## Sn2SiGe3 (#44), (100)-oriented surface, 6.3 Å film, hydrogen-capped
PET-OMAD-S (machine-learned potential) results
surface energy relative to the bulk and H2 molecules: 0.325 J/m²